Calculated properties

nickel tin oxide Ni₂SnO₄ (space group Fd3̄m, No. 227) by HSE06 hybrid DFT (remark: not the ground state) -> formation energy -1.52 eV per atom
Hf₃S₃Se₂Te (space group R3, No. 146) by r2SCAN+D3(BJ) -> formation energy -1.62 eV per atom
Ti₃NbCN₃ (space group P4mm, No. 99) by PET-MAD-S 1.6 (machine-learned potential) -> formation energy -1.59 eV per atom
Mg₄SSe₃ (space group Cm, No. 8) by DFT (PBEsol) -> formation energy -1.26 eV per atom
Cd₄MgSeTe₄ (space group I4̄m2, No. 119) by r2SCAN+rVV10+SOC -> formation energy -0.64 eV per atom
MgMo2Se4 (space group Fd-3m) by DFT-LDA (remark: not the ground state; doubtful: it includes the strain energy of another functional's geometry) -> formation energy -0.29 eV per atom
calcium hafnium antimonide CaHfSb (space group P4/nmm, No. 129) by LAK (remark: doubtful: it includes the strain energy of another functional's geometry) -> formation energy -0.63 eV per atom
cesium mercury iodide Cs₂HgI (space group Cmcm, No. 63) by BEEF-vdW -> formation energy -0.98 eV per atom